DFT results

1. Ir2Sc3Si4 (C2/m, No. 12): r²SCAN Vzz(Ir) 16.0 ×10²¹ V/m², asymmetry parameter η of the Ir EFG tensor 0.95, magnitude of CQ(Ir) 315 MHz, highest zero-field quadrupole resonance frequency of the Ir nuclei 179 MHz
2. Mn2Ni3Pt2 (C2/m, No. 12): r²SCAN Vzz(Pt) 3.49 ×10²¹ V/m², asymmetry parameter η of the Pt EFG tensor 0.47